First-principles data

AuK2As in Cmcm (+2% biaxial strain in the (001) plane) was studied in PET-MAD-S 1.6 (machine-learned potential), where its total energy per atom referenced to zero strain equals 3.050 meV per atom and its average in-plane stress (tensile positive) equals 0.732 GPa.